1. Sc3Hf2TiN6 (scandium hafnium titanium nitride) (#12): r²SCAN partial DOS of Sc 3d states at EF per eV and Sc atom 0.27, partial DOS of Hf 5d states at EF per eV and Hf atom 0.30, partial DOS of Ti 3d states at EF per eV and Ti atom 1.23, partial DOS of N 2p states at EF per eV and N atom 0.082
2. PtIn3Ga3Ge2 (platinum indium gallium germanide) (#189): r²SCAN Im ε_inter at ħω = 3 eV 13, Im ε_inter at ħω = 5 eV 4.4